* Si(001)–Si4O5N2 interface, Si atom (bonded to 4 Si at 2.37 to 2.43 Å; 2.9 Å from the defect's centre; 2.1 Å into the Si from the interface) at interstitial H (charge -1; 1.0 Å into the Si from the interface) in a stack: HSE (remark: one small model of the interface; a bond of the stack has broken) q_IAO(Si) in the ground state -0.07 e
* GaN with SiO2 films on its polar faces, Si atom (bonded to 3 O at 1.56 Å; 2.1 Å from the defect's centre; 3.9 Å into the amorphous SiO2 from the interface at the Ga face (0001) of GaN) at an O vacancy (charge +2; 2.5 Å into the amorphous SiO2 from the interface at the Ga face (0001) of GaN) in a stack: HSE (remark: one small model of the interface; a bond of the stack has broken; this charge may be bound only by the small cell) q_IAO(Si) in the ground state 1.91 e
* Si(001)–Si3N4 interface, Si atom (bonded to 3 Si at 2.36 to 2.50 Å; 2.1 Å from the defect's centre; 8.2 Å into the Si from the other interface) at a Si vacancy (charge 0; 9.3 Å into the Si from the interface) in a stack: HSE (remark: one small model of the interface) q_IAO(Si) in the ground state -0.02 e